First-principles data

1. potassium interstitial in amorphous La2Si2O7, charge +1, mean over cells: r2SCAN (remark: not checked against measurements; a learned potential made the glass) diffusion barrier for 10 Å of travel starting at the global-minimum site 2.11 eV
2. reaction RuO(PhEt)* → RuO* + PhEt* on Ru(10-15), PhEt: ethylbenzene: harmonic transition-state theory on rev-vdW-DF2 (remark: this method missed its lab check on barriers; the barrier may be too low, as DFT didn't follow the whole path) log₁₀ of the forward rate constant kf (s⁻¹) at 200 °C 9.9, log₁₀ of the forward rate constant kf (s⁻¹) at 300 °C 10.5, log₁₀ of the forward rate constant kf (s⁻¹) at 400 °C 10.8, log10 of the reverse reaction rate per site in s⁻¹ at unit coverages and 300 °C 7.3
3. near-interface V_O, a-Al2O3 on bixbyite In2O3(001), 7.3 Å into the bixbyite In2O3 from interface 1, at a site bonded to 4 In, Fermi level at the VBM of bixbyite In2O3, against O2 molecules: HISS (remark: one site in one model; not checked against measurements) defect formation energy in charge state +1 1.16 eV, defect formation energy in charge state 0 4.54 eV
4. a-SiO2 with CH3 bonded to surface Si at 4.1 groups/nm², N atom (in a molecule with no bond to the surface; bonded to H and 2 C; donating an H bond to O) of intact adsorbed imidazole, coverage 0.69 per nm²: HSE06 ΔSCF on r2SCAN+rVV10 geometries (remark: its lab check passed, but had no case like this; one small patch, and a learned potential made the glass) N 1s core-level binding energy (CLBE, from the surface's pre-adsorption vacuum level, aligned to one measured peak) 405.12 eV
5. ScPdSi (Pnma), r2SCAN structure, axes b < a < c: PBEsol + Boltzmann transport with a constant mean free path (remark: not checked against measurements) three-axis-averaged transverse orbital Δρ/ρ(0) at Bℓ = 100 T nm (ℓ the mean free path) 1.8 %, three-axis-averaged transverse orbital Δρ/ρ(0) at Bℓ = 1000 T nm (ℓ the mean free path) 48 %, orbital Δρ/ρ (B ∥ I, three-axis average, Bℓ = 100 T nm) 0.95 %, orbital Δρ/ρ (B ∥ I, three-axis average, Bℓ = 1000 T nm) 24 %
6. cleavage of the Ga–N bond by aqueous HF2⁻ in the Ga(OH)2(H2O)-NHGa(OH)2(H2O) cluster model of GaN, 3 further explicit waters, etchant at 1 mol/L, a path on which the metal first binds the new group: ωB97M-V/SMD//B3LYP-D4 (remark: this method missed its lab check; includes the metal's uptake of water; the metal may hold too few waters; forms with a further bridge, which can be much lower, were left out) Gibbs free energy of the product complex relative to the separated reactants at 25 °C -37.5 kJ mol⁻¹
7. polar orthorhombic (Pca21) Hf0.5Zr0.5O2 with Ti on 6.25% of the cation sites, (111) film at -1% biaxial strain, one quasi-random Hf15Zr15Ti2O64 cell, uniform polarization reversal through the tetragonal structure: LDA (remark: not checked against measurements) ferroelectric switching energy barrier 56.5 meV per formula unit, reaction energy of polarization switching, E_final − E_initial, without dopant rearrangement 1.1 meV per formula unit, half of the polarisation reversal 2P_s along the c-axis 59.5 μC cm⁻²
8. HfO2 (Pca21), Ta on Hf's site, net spin 1 μB at charge -4 and 0 μB at charge -5: HSE06 + one-dimensional multiphonon theory (remark: an unsure charge correction; the repulsion is overstated; such values missed their lab check badly, and real capture can be far faster) σn(T = 300 K) for direct multiphonon capture of an electron at a defect of charge -4 7e-23 cm², σn(T = 450 K) for direct multiphonon capture of an electron at a defect of charge -4 7.3e-22 cm², direct multiphonon electron capture coefficient at room temperature for the defect in charge state -4 5.9e-16 cm³/s, Eσ for electron capture near 300 K, initial charge state q = -4 0.16 eV